DFT results

Formula; Symmetry; Case; Functional; Remark; Result
MnCl2(10-14) facet; -; reaction Mn* + CO(g) → Mn(CO)* at a top Mn atom (originally bonded to 5 Cl), surface unit cell of 1.58 nm²; r²SCAN+rVV10; not checked against measurements; reaction energy of the ligand's uptake -0.42 eV
Cu; Fm-3m, #225; (111) cleavage through a layer of substitutional Te on Cu sites, 4.52 Te atoms/nm² (1 per 4 primitive surface cells), charge-neutral supercell, cleaved between atomic layers 2.06 Å apart; r2SCAN; -; "traction (at a rigid opening of 0.25 Å) 10.9 GPa; traction (at a rigid opening of 0.45 Å) 12.8 GPa; traction (at a rigid opening of 0.65 Å) 12.0 GPa; traction (at a rigid opening of 0.9 Å) 9.85 GPa; traction (at a rigid opening of 1.4 Å) 5.71 GPa; traction (at a rigid opening of 2.2 Å) 2.17 GPa"